First-principles data

With DFT-r2SCAN, we obtain for the (11-22) surface of delta-AuSn (P63/mmc) a WF of 4.43 eV.
With DFT-r2SCAN, we obtain for Y2AlS (Cmcm) a ρ_calc of 4.26 g/cm^3, an energy relative to the most stable decomposition products of 2 meV atom⁻¹, an E_coh of 5.08 eV atom⁻¹ and a DOS(EF) of 0.51 per eV per atom.